D03 triiron aluminide by DFT-r2SCAN -> interband ε2 (3 eV) 14, interband ε2 (5 eV) 5.7
Sr4PdAg2 (C2/m) by DFT-r2SCAN -> interband ε2 (3 eV) 3.6, interband ε2 (5 eV) 2.5
BaLa2Ga6 (#191) by DFT-r2SCAN -> interband ε2 (3 eV) 13, interband ε2 (5 eV) 8.0
rock salt terbium monoselenide (#225) by DFT-r2SCAN -> interband ε2 (3 eV) 1.3, interband ε2 (5 eV) 5.9
BaMgGaGe2 (I-4m2) by DFT-r2SCAN -> interband ε2 (3 eV) 16, interband ε2 (5 eV) 6.7
Hf5Pd9P7 (#38) by DFT-r2SCAN -> interband ε2 (0.5 eV) 30, interband ε2 (0.75 eV) 31, interband ε2 (1 eV) 30, interband ε2 (1.25 eV) 27, interband ε2 (1.5 eV) 23, interband ε2 (2 eV) 20
AgSnTe2 (#166) by r²SCAN+rVV10 -> interband ε2 (3 eV) 35, interband ε2 (5 eV) 3.7
Hf3ZrMn2 (#123) by DFT-r2SCAN -> interband ε2 (0.5 eV) 76, interband ε2 (0.75 eV) 57, interband ε2 (1 eV) 45, interband ε2 (1.25 eV) 42, interband ε2 (1.5 eV) 27, interband ε2 (2 eV) 19
Pd2Au8Sn (C2/m) by DFT-r2SCAN -> interband ε2 (3 eV) 9.1, interband ε2 (5 eV) 5.7
BaCa2Ga2 (#139) by DFT-r2SCAN -> interband ε2 (0.5 eV) 49, interband ε2 (0.75 eV) 24, interband ε2 (1 eV) 22, interband ε2 (1.25 eV) 18, interband ε2 (1.5 eV) 17, interband ε2 (2 eV) 14
HfNbC2 (#166) by DFT-r2SCAN -> interband ε2 (3 eV) 14, interband ε2 (5 eV) 12
Sr2IrPtIn4 (#38) by DFT-r2SCAN -> interband ε2 (3 eV) 12, interband ε2 (5 eV) 4.8
Ba2Pd5Sb (#107) by DFT-r2SCAN -> interband ε2 (0.5 eV) 22, interband ε2 (0.75 eV) 14, interband ε2 (1 eV) 7.6, interband ε2 (1.25 eV) 12, interband ε2 (1.5 eV) 24, interband ε2 (2 eV) 16
Ti2Nb4Mo3 (P-3m1) by DFT-r2SCAN -> interband ε2 (3 eV) 19, interband ε2 (5 eV) 17
Ba3Au4As4 (#12) by r²SCAN+rVV10 -> interband ε2 (3 eV) 9.8, interband ε2 (5 eV) 7.6
Y6BiP2Te3 (#12) by r²SCAN+rVV10 -> interband ε2 (0.5 eV) 15, interband ε2 (0.75 eV) 31, interband ε2 (1 eV) 9.9, interband ε2 (1.25 eV) 6.2, interband ε2 (1.5 eV) 6.0, interband ε2 (2 eV) 7.2
La2Pt6ZnB (#166) by DFT-r2SCAN -> interband ε2 (3 eV) 13, interband ε2 (5 eV) 9.3
Hf3Pt12Au (#123) by DFT-r2SCAN -> interband ε2 (0.5 eV) 41, interband ε2 (0.75 eV) 31, interband ε2 (1 eV) 30, interband ε2 (1.25 eV) 25, interband ε2 (1.5 eV) 27, interband ε2 (2 eV) 34
Cr3Ga (#223) by DFT-r2SCAN -> interband ε2 (0.5 eV) 42, interband ε2 (0.75 eV) 39, interband ε2 (1 eV) 24, interband ε2 (1.25 eV) 17, interband ε2 (1.5 eV) 19, interband ε2 (2 eV) 18
Y2Pt4GaAl3 (#115) by DFT-r2SCAN -> interband ε2 (0.5 eV) 78, interband ε2 (0.75 eV) 55, interband ε2 (1 eV) 43, interband ε2 (1.25 eV) 30, interband ε2 (1.5 eV) 23, interband ε2 (2 eV) 14
Sr12Cu6In (#204) by DFT-r2SCAN -> interband ε2 (0.5 eV) 79, interband ε2 (0.75 eV) 45, interband ε2 (1 eV) 25, interband ε2 (1.25 eV) 17, interband ε2 (1.5 eV) 13, interband ε2 (2 eV) 12
Sc6WTe2 (#189) by DFT-r2SCAN -> interband ε2 (3 eV) 11, interband ε2 (5 eV) 8.3
Zr2TiNbN (#123) by DFT-r2SCAN -> interband ε2 (3 eV) 16, interband ε2 (5 eV) 8.9
VO2Te (#12) by r²SCAN+U+rVV10 -> interband ε2 (0.5 eV) 0.96, interband ε2 (0.75 eV) 1.8, interband ε2 (1 eV) 2.7, interband ε2 (1.25 eV) 2.2, interband ε2 (1.5 eV) 5.2, interband ε2 (2 eV) 4.1